Calculated properties

unsupported (111) nanosheet comprising 2 cationic layers of orthorhombic Pca21-Hf$_{0.5}$Zr$_{0.5}$O$_{2}$, polar c axis, alternating Hf and Zr planes, relaxed in-plane lattice parameters, as-cut areas used, clean surfaces labeled by the as-cut polarization | r²SCAN+rVV10 (remark: not checked against measurements; the film left that phase as it relaxed, and what it became depends on the search) | effective co-ordination number of cation layer 1, counting inwards from the face with positive bound polarisation charge 6.7 | effective co-ordination number of cation layer 2, counting inwards from the face with positive bound polarisation charge 6.6
a free-standing (010) film of 6 cation layers cut from monoclinic (P21/c) ZrO2, with 2 HF taken up on each face per 27 Å² cell | r²SCAN+rVV10 (remark: not checked against measurements) | effective CN in cation plane 1, numbered from the surface inward and averaged over both faces 6.8 | effective CN in cation plane 2, numbered from the surface inward and averaged over both faces 6.8 | effective CN in cation plane 3, numbered from the surface inward and averaged over both faces 6.7
a free-standing (110) film of 8 cation layers cut from polar orthorhombic (Pca21) HfO2, polar axis c, with 5 H2O taken up on each face per 36 Å² cell | r²SCAN+rVV10 (remark: not checked against measurements; some molecules are loosely bound and turn easily; sensitive to the arrangement of H) | effective coordination number (ECN) in cation layer 1, counting from the face with higher E$_{vac}$ 6.8 | effective coordination number (ECN) in cation layer 2, counting from the face with higher E$_{vac}$ 6.6 | effective coordination number (ECN) in cation layer 3, counting from the face with higher E$_{vac}$ 6.8 | effective coordination number (ECN) in cation layer 4, counting from the face with higher E$_{vac}$ 6.8 | effective coordination number (ECN) in cation layer 5, counting from the face with higher E$_{vac}$ 6.8 | effective coordination number (ECN) in cation layer 6, counting from the face with higher E$_{vac}$ 6.8